Crystal, Case, Theory, Remark, Result
amorphous TiSi2O6, "one CO molecule, at one cell's lowest site, centred 3.12 Å from the nearest atom of the undisturbed glass, closest contact C to Ti 2.44 Å", r²SCAN on r²SCAN+rVV10 geometries, not checked against measurements; a learned potential made the glass, "solution energy (from the free gas, negative if bound) -0.33 eV"
cubic Dy2O3, "Ni replacing Dy, site 8a, first coordination shell 6 × O, average site–O distance 2.28 Å", DD-RSH-CAM, -, "distance from the Ni atom to its nearest neighbour, O (charge +1) 2.09 Å; displacement of the Ni atom from the lattice site (charge +1) 0.23 Å; distance from the Ni atom to its nearest neighbour, O (charge 0) 2.04 Å; displacement of the Ni atom from the lattice site (charge 0) 0.00 Å; distance from the Ni atom to its nearest neighbour, O (charge -1) 2.19 Å; displacement of the Ni atom from the lattice site (charge -1) 0.02 Å"